Calculated properties

* Cu3TaTe4 (space group P-43m), temperature: 300: derived from AMSET without the carriers' screening of phonons (r2SCAN's bands fitted to HSE06's, with spin-orbit coupling), and from the phonons' Boltzmann equation (r2SCAN+rVV10) ZT_max (p-type, T = 300 K, calculated κ$_{ph}$) 0.14
* stannite Cu$_2$HgSiTe$_4$ (space group I$\bar{4}$2m): derived from AMSET without the carriers' screening of phonons (r2SCAN's bands fitted to HSE06's, with spin-orbit coupling), and from the phonons' Boltzmann equation (r2SCAN+rVV10) ZT_max (p-type, T = 300 K, calculated κ$_{ph}$) 0.15